Simulation summary

- (101) surface of α-cristobalite SiO2 with 4.9 Q³ silanols/nm², band of the bend of OH bonded to Si (mixed with the rock of CH3 bonded to N; the higher in wavenumber of 2 such; one mode per cell) at the reacting site after the step Hf-O-H* + SiH(NMe2)3 → Hf-O-SiH(NMe2)2* + HNMe2 (earlier: HfCl4 binds at O-H and loses Cl as HCl, then H2O replaces the grafted group's Cl with OH, releasing HCl (three times)), 1.6 nm² cell: r2SCAN+rVV10 (remark: the product may have lower forms) fraction of the band's vibrational character from the assigned motion 53 %